Q: What does r2SCAN+D3(BJ)-ATM give for Ti substituting for In in MgAg2InF7 (space group Imma) (1 in 4)?
A: The substitution energy is -3.41 eV.

Q: What does PBEsol give for Cl substituting for O (next to 1 Ca and 2 Sn) in K2CaSnO4 (space group P2/m) (1 in 16)?
A: The substitution energy is 2.54 eV.

Task: estimate the AM05 result for bismuth substituting for lead (BiPb) in alpha-PbO2 (substitution level 1/8) (remark: doubtful: it includes the strain energy of another functional's geometry).
Answer: substitution energy -0.72 eV

Q: What does HSE06 give for magnesium substituting for indium (MgIn) (next to 4 P) in In5Ga3P6Sb2 (space group Fmm2, #42) (substitution level 1/10) (remark: doubtful: it includes the strain energy of another functional's geometry)?
A: The substitution energy is 0.19 eV.